Simulation summary

monoclinic Zn<sub>3</sub>Hg<sub>3</sub>Se<sub>4</sub>Te<sub>2</sub> in Cm by DFT-PBEsol → mixing enthalpy with respect to P31m Hg<sub>3</sub>Se<sub>2</sub>Te and P31m Zn<sub>3</sub>Se<sub>2</sub>Te 15.51 meV per atom